{"formula": "H4CoO2Br2", "sg": "C2/m", "case": "neutral Co-on-Br antisite, 27-atom cell, from the pure elements", "xc": "PBEsol", "formation enthalpy [eV]": 5.1}
{"formula": "RuNi3Si8", "sg": "Fmmm", "case": "neutral Ni interstitial, 24-atom cell, from the pure elements", "xc": "r²SCAN", "formation enthalpy [eV]": 0.3}
{"formula": "Y3RhAl3Sn2", "sg": "#157", "case": "neutral interstitial Y (Y_i), 27-site supercell, all Δμ = 0 relative to the elemental phases", "xc": "PBEsol", "remark": "doubtful: a label or description may not fit the structure that was computed", "formation enthalpy [eV]": 3.3}
{"formula": "SrLa2AlO", "sg": "#123", "case": "neutral Sr-on-Al antisite (Sr_Al), 30-site supercell, all Δμ = 0 relative to the elemental phases", "xc": "PBEsol", "formation enthalpy [eV]": 2.7}
{"formula": "Mo4Cr", "sg": "#87", "case": "neutral Mo-on-Cr antisite (Mo_Cr), 25-atom supercell, Mo-rich conditions", "xc": "r2SCAN+SOC", "remark": "doubtful: it includes the strain energy of another functional's geometry", "formation enthalpy [eV]": 0.1}
{"formula": "Rb2Zn2OS2", "sg": "#12", "case": "neutral Zn vacancy (V_Zn), 28-site supercell, all Δμ = 0 relative to the elemental phases", "xc": "r²SCAN", "formation enthalpy [eV]": 4.4}
{"formula": "TaNbN2", "sg": "#164", "case": "neutral Nb vacancy (V_Nb), 36-site supercell, all Δμ = 0 relative to the elemental phases", "xc": "optB88-vdW", "remark": "doubtful: it includes the strain energy of another functional's geometry", "formation enthalpy [eV]": 2.7}
{"formula": "NbPtCu", "sg": "#187", "case": "neutral Cu vacancy (V_Cu), 36-site supercell, all Δμ = 0 relative to the elemental phases", "xc": "optPBE-vdW", "remark": "doubtful: it includes the strain energy of another functional's geometry", "formation enthalpy [eV]": 1.0}
{"formula": "Au12Ag3Cu", "sg": "#123", "case": "neutral Cu-on-Ag antisite (Cu_Ag) (site 1 of 2), 32-site supercell, all Δμ = 0 relative to the elemental phases", "xc": "PBEsol", "formation enthalpy [eV]": 0.2}
{"formula": "Rb2KNbO4", "sg": "I-42m", "case": "neutral K-on-Rb antisite, 40-atom cell, from the pure elements", "xc": "MACE-MPA-0+D3(BJ) (machine-learned potential)", "formation enthalpy [eV]": -0.2}
{"formula": "ScAgPtO4", "sg": "#74", "case": "neutral O vacancy (V_O) (next to 1 Ag, 2 Pt and 1 Sc), 28-site supercell, all Δμ = 0 relative to the elemental phases", "xc": "MACE-MPA-0 (machine-learned potential)", "formation enthalpy [eV]": 2.5}
{"formula": "CuIrGeS4", "sg": "#74", "case": "neutral Ir-on-Ge antisite (Ir_Ge), 28-site supercell, all Δμ = 0 relative to the elemental phases", "xc": "PBEsol", "formation enthalpy [eV]": 0.4}
{"formula": "Ru2PtAl3", "sg": "#65", "case": "neutral N interstitial (N_i), 24-site supercell, all Δμ = 0 relative to the elemental phases", "xc": "r2SCAN+SOC", "remark": "doubtful: it includes the strain energy of another functional's geometry", "formation enthalpy [eV]": 1.7}
{"formula": "Zr5Sn3C", "sg": "P63/mcm", "case": "neutral Zr vacancy (8-fold site), 36-atom cell, from the pure elements", "xc": "SOGGA11", "remark": "doubtful: it includes the strain energy of another functional's geometry", "formation enthalpy [eV]": 1.5}
{"formula": "Al2AsSb", "sg": "#156", "case": "neutral As vacancy (V_As) (site 1 of 2), 32-site supercell, all Δμ = 0 relative to the elemental phases", "xc": "r²SCAN", "formation enthalpy [eV]": 4.2}
{"formula": "GaAlPSb", "sg": "#156", "case": "neutral Al-on-Ga antisite (Al_Ga) (site 3 of 3), 48-site supercell, all Δμ = 0 relative to the elemental phases", "xc": "PBEsol", "formation enthalpy [eV]": -0.1}